DFT results

dilanthanum triselenide (space group R-3c), (0001) facet, 6.5 Å film by HSE -> electron affinity 2.28 eV
Co1 Mn2 Ni1 (space group P4/mmm) by BLYP -> magnetic moment per atom 2.22 μ_B/atom
Ge3 Zr5 (space group Fmmm), Ga$_{\mathrm{Ge}}$ center (9-fold site), 1 in 12 by GGA-PBEsol -> ΔE$_{sub}$ 0.76 eV
Pb2SnMgS4 (space group P-1) by HSE -> computed E$_{gap}$ 0.87 eV
Co2 Fe1 Pt1 (space group P4mm) by GGA-PBEsol -> enthalpy of formation -0.04 eV atom⁻¹
HfZrTiS3Se3 (space group Cm) by PET-MAD-S 1.6 (machine-learned potential) (remark: doubtful: it includes the strain energy of another functional's geometry) -> enthalpy of formation -1.59 eV atom⁻¹
S1 Se7 Zn8 (space group Cm) by GGA-PBEsol (remark: doubtful: it relaxed to a cell whose proportions differ from the given one's by over 8%) -> computed largest energy gap near the Fermi level 1.353 eV, computed gap between the highest occupied and lowest unoccupied levels 1.353 eV
H4MnPO5F (space group P-1), Cr substituting for Mn, 1 in 4 by PBEsol+DMFT -> largest screened d-shell local moment in the paramagnetic phase 4.877 Bohr magnetons, largest instantaneous d-shell magnetic moment 4.889 Bohr magnetons
Cd6 S1 Te6 Zn1 (space group P1), Cu$_{\mathrm{Cd}}$ center (site 3 of 6), 1 in 12 by HSE -> computed largest energy gap near the Fermi level 1.273 eV, computed gap between the highest occupied and lowest unoccupied levels 0.000 eV
As1 Hf1 Rh1 (space group P-62m), (10-10) facet, 17.2 Å film by r²SCAN+D3(BJ)-ATM -> near-Fermi-level density of states (DOS, window half-width ≈ 0.2 eV) 0.482 states/eV per atom
Fe1 Ir1 Pd1 Rh1 (space group P4mm), Ir$_{\mathrm{Rh}}$ (q = 0) center, 32-atom cell, from the pure elements by GGA-PBEsol -> energy of formation 0.11 eV
C1 Ge3 Si4 (space group I-42m), (100) facet, 13.1 Å film by GGA-PBEsol -> work function 4.86 eV